DFT results

NbMo$_{2}$CrN$_{4}$ (space group P3m1), P3m1 atomic arrangement with 4% mixed pairs / LAK (remark: doubtful: it includes the strain energy of another functional's geometry) / energy relative to the P3m1 order with 9% unlike pairs -1.348 meV/atom
HgSb$_{2}$SeSCl$_{2}$ (space group Cm), +2% (100) biaxial strain, out-of-plane dimension fixed / GGA-PBEsol / energy relative to the unstrained cell 2.369 meV/atom / mean in-plane stress, positive in tension 0.923 GPa
K2BaMnV2O8 (space group P-3m1), -2% biaxial strain in the (11-20) plane / mBJ / magnetic moment 0.36 μB/atom
Ti$_{2}$CuAl (space group Pmmm), +1.5% (001) biaxial strain / r²SCAN / density of states within about 0.2 eV of the Fermi level 0.756 states/eV per atom / energy relative to the unstrained cell 4.673 meV/atom / mean in-plane stress, positive in tension 3.499 GPa